DFT results

[DD-PBE0 on HSE06 geometries] m-hafnium oxide, point defect Os_Hf, charge -1, spin 1/2, about C1 symmetry, nucleus: O with 3 Hf at 2.12 to 2.26 Å and 1 Os at 2.18 Å, 2.18 Å from the atom with the most spin: isotropic ¹⁷O hyperfine coupling a = -9.22 MHz, axial ¹⁷O hyperfine coupling b (A∥ = a + 2b) = -3.61 MHz, quadrupole coupling eQVzz/h of ¹⁷O = -2.43 MHz, net spin on the atom (in its Voronoi cell) = 0.020 electrons
[DFT-HSE06] hexagonal La2O3 in P-3m1, Ge on La's site next to a vacancy of O, charge 0, spin 1/2, on the O site with 4 La at a mean 2.39 Å, about Cs symmetry, nucleus: O with 1 Ge at 1.91 Å and 3 La at 2.49 to 2.64 Å, 1.91 Å from the atom with the most spin, mean of 2 alike (remark: this charge is never the stable one): isotropic ¹⁷O hyperfine coupling a = -4.43 MHz, axial ¹⁷O hyperfine coupling b (A∥ = a + 2b) = -7.98 MHz, quadrupole coupling eQVzz/h of ¹⁷O = -3.75 MHz, field-gradient asymmetry η = 0.17, net spin on the atom (in its Voronoi cell) = 0.049 electrons, net s spin on the atom (in its PAW sphere) = 0.001 electrons
[r2SCAN on HSE06 geometries] magnesium oxide (MgO), point defect Cr_Mg, charge +2, spin 1, about C2h symmetry, nucleus: O with 1 Cr at 1.98 Å and 5 Mg at 2.12 to 2.27 Å, 1.98 Å from the atom with the most spin, mean of 2 alike (remark: in a test radical the isotropic part was over 25% off the all-electron value): isotropic ¹⁷O hyperfine coupling a = -2.48 MHz, axial ¹⁷O hyperfine coupling b (A∥ = a + 2b) = 2.09 MHz
[DFT-HSE06] zinc oxide (ZnO), (Li_Zn–V_O) defect complex, charge 0, spin 1/2, about Cs symmetry, nucleus: O with 4 Zn at 1.94 to 1.99 Å, 1.94 Å from the atom with the most spin, mean of 2 alike, the higher in isotropic coupling's size of 2 such (remark: this charge is never the stable one): isotropic ¹⁷O hyperfine coupling a = -26.2 MHz, axial ¹⁷O hyperfine coupling b (A∥ = a + 2b) = -5.14 MHz, quadrupole coupling eQVzz/h of ¹⁷O = -0.72 MHz, field-gradient asymmetry η = 0.16, net spin on the atom (in its Voronoi cell) = 0.034 electrons, net s spin on the atom (in its PAW sphere) = 0.003 electrons
[DD-PBE0 on HSE06 geometries] HfZrO4 in Pc, Al on Hf's site next to Ti on Hf's site, polar orthorhombic phase, Hf and Zr in alternate (001) planes, charge -2, spin 1/2, about C1 symmetry, nucleus: O with 1 Hf at 2.00 Å, 1 Zr at 2.10 Å and 1 Ti at 2.13 Å, 2.13 Å from the atom with the most spin: isotropic ¹⁷O hyperfine coupling a = 1.07 MHz, axial ¹⁷O hyperfine coupling b (A∥ = a + 2b) = -2.03 MHz, quadrupole coupling eQVzz/h of ¹⁷O = 1.71 MHz, net spin on the atom (in its Voronoi cell) = 0.020 electrons
[r2SCAN on HSE06 geometries] cubic yttrium oxide in #206, (N_O–N_O) defect complex, charge +3, spin 1/2, about C1 symmetry, nucleus: O with 4 Y at 2.27 to 2.33 Å, 2.96 Å from the atom with the most spin (remark: in a test radical the isotropic part was over 25% off the all-electron value): isotropic ¹⁷O hyperfine coupling a = -2.36 MHz, axial ¹⁷O hyperfine coupling b (A∥ = a + 2b) = -1.33 MHz
[DFT-HSE06] monoclinic ZrO2 in P21/c, N on O's site next to Sr on Zr's site, charge +2, spin 1/2, on the O site with 3 Zr at a mean 2.09 Å, about C1 symmetry, nucleus: O with 1 N at 1.34 Å and 3 Zr at 2.29 to 2.61 Å, 1.34 Å from the atom with the most spin: isotropic ¹⁷O hyperfine coupling a = -22.7 MHz, axial ¹⁷O hyperfine coupling b (A∥ = a + 2b) = -33.2 MHz, quadrupole coupling eQVzz/h of ¹⁷O = -11.4 MHz, field-gradient asymmetry η = 0.23, net spin on the atom (in its Voronoi cell) = 0.175 electrons, net s spin on the atom (in its PAW sphere) = 0.003 electrons
[r2SCAN on HSE06 geometries] rutile tin dioxide, (Zn_Sn–Zn_Sn) defect complex, charge -3, spin 1/2, about Cs symmetry, nucleus: O with 1 Sn at 2.10 Å and 2 Zn at 2.15 to 2.21 Å, with the most spin (remark: in a test radical the isotropic part was over 25% off the all-electron value): isotropic ¹⁷O hyperfine coupling a = -102 MHz, axial ¹⁷O hyperfine coupling b (A∥ = a + 2b) = -125 MHz
[r2SCAN on HSE06 geometries] bixbyite indium oxide, (C_O–Ga_In) defect complex, charge +3, spin 1/2, on the In site with 6 O at a mean 2.19 Å, about C1 symmetry, nucleus: O with 4 In at 2.13 to 2.34 Å, 2.13 Å from the atom with the most spin (remark: probably depends on the cell's size; in a test radical the isotropic part was over 25% off the all-electron value): isotropic ¹⁷O hyperfine coupling a = -63.4 MHz, axial ¹⁷O hyperfine coupling b (A∥ = a + 2b) = -3.09 MHz
[PBEsol on HSE06 geometries] rutile germanium dioxide in #136, (As_Ge–N_O) defect complex, charge +1, spin 1/2, about Cs symmetry, nucleus: O with 3 Ge at 1.87 to 1.92 Å, 2.68 Å from the atom with the most spin, mean of 2 alike: isotropic ¹⁷O hyperfine coupling a = -1.07 MHz, axial ¹⁷O hyperfine coupling b (A∥ = a + 2b) = -4.23 MHz, quadrupole coupling eQVzz/h of ¹⁷O = 7.34 MHz, net spin on the atom (in its Voronoi cell) = 0.022 electrons
[DD-PBE0 on HSE06 geometries] β-Ga2O3 in C2/m, Sb on Ga's site, charge +1, spin 1/2, on the Ga site with 6 O at a mean 2.00 Å, about Cs symmetry, nucleus: O with 3 Ga at 1.89 to 2.12 Å and 1 Sb at 2.17 Å, 2.17 Å from the atom with the most spin, mean of 2 alike (remark: this charge is never the stable one): isotropic ¹⁷O hyperfine coupling a = -99.3 MHz, axial ¹⁷O hyperfine coupling b (A∥ = a + 2b) = -14.3 MHz, quadrupole coupling eQVzz/h of ¹⁷O = -2.17 MHz, net spin on the atom (in its Voronoi cell) = 0.091 electrons
[PBEsol on HSE06 geometries] tetragonal strontium titanate, point defect Ru_Ti, charge +1, spin 3/2, about C1 symmetry, nucleus: O with 1 Ru at 1.95 Å, 1 Ti at 1.98 Å and 2 Sr at 2.68 to 2.69 Å, 1.95 Å from the atom with the most spin (remark: some of the distortion may be the host's own): isotropic ¹⁷O hyperfine coupling a = -0.31 MHz, axial ¹⁷O hyperfine coupling b (A∥ = a + 2b) = 3.11 MHz, quadrupole coupling eQVzz/h of ¹⁷O = -3.43 MHz, net spin on the atom (in its Voronoi cell) = 0.125 electrons
[PBEsol on HSE06 geometries] ZrSiO4 in I41/amd, vacancy of O next to a vacancy of Si, charge -3, spin 1/2, about Cs symmetry, nucleus: O with 1 Si at 1.63 Å and 2 Zr at 2.16 to 2.23 Å, 2.23 Å from the atom with the most spin: isotropic ¹⁷O hyperfine coupling a = -6.09 MHz, axial ¹⁷O hyperfine coupling b (A∥ = a + 2b) = -0.36 MHz, quadrupole coupling eQVzz/h of ¹⁷O = -2.60 MHz, net spin on the atom (in its Voronoi cell) = 0.007 electrons
[DFT-HSE06] low quartz (silica), (C_Si–Zr_Si) defect complex, charge -1, spin 1/2, about C1 symmetry, nucleus: O with 2 Si at 1.60 Å, 2.72 Å from the atom with the most spin (remark: a lower, rearranged state exists): isotropic ¹⁷O hyperfine coupling a = -7.58 MHz, axial ¹⁷O hyperfine coupling b (A∥ = a + 2b) = -2.37 MHz, quadrupole coupling eQVzz/h of ¹⁷O = -5.32 MHz, field-gradient asymmetry η = 0.26, net spin on the atom (in its Voronoi cell) = 0.022 electrons, net s spin on the atom (in its PAW sphere) = 0.001 electrons
[DFT-HSE06] α-alumina, (Cl_O–Cl_O) defect complex, charge +1, spin 1/2, about C1 symmetry, nucleus: O with 4 Al at 1.84 to 1.97 Å, 2.6 Å from the atom with the most spin (remark: this charge is never the stable one): isotropic ¹⁷O hyperfine coupling a = -130 MHz, axial ¹⁷O hyperfine coupling b (A∥ = a + 2b) = -12.3 MHz, quadrupole coupling eQVzz/h of ¹⁷O = 2.13 MHz, field-gradient asymmetry η = 0.47, net spin on the atom (in its Voronoi cell) = 0.099 electrons, net s spin on the atom (in its PAW sphere) = 0.014 electrons
[DFT-HSE06] rutile (titanium dioxide), point defect Rh_Ti, charge +2, spin 3/2, about C2 symmetry, nucleus: O with 3 Ti at 1.93 to 1.99 Å, 4.5 Å from the atom with the most spin, mean of 4 alike (remark: the ground state is unsure): isotropic ¹⁷O hyperfine coupling a = -0.46 MHz, axial ¹⁷O hyperfine coupling b (A∥ = a + 2b) = -0.71 MHz, net spin on the atom (in its Voronoi cell) = 0.010 electrons, net p spin on the atom (in its PAW sphere) = 0.009 electrons
[DD-PBE0 on HSE06 geometries] zircon-type hafnium silicate, point defect Ni_Hf, charge -2, spin 1, about C2v symmetry, nucleus: O with 1 Si at 1.61 Å, 1 Ni at 2.07 Å and 1 Hf at 2.18 Å, 2.07 Å from the atom with the most spin, mean of 2 alike: isotropic ¹⁷O hyperfine coupling a = -23.2 MHz, axial ¹⁷O hyperfine coupling b (A∥ = a + 2b) = -3.18 MHz, quadrupole coupling eQVzz/h of ¹⁷O = 3.14 MHz, net spin on the atom (in its Voronoi cell) = 0.027 electrons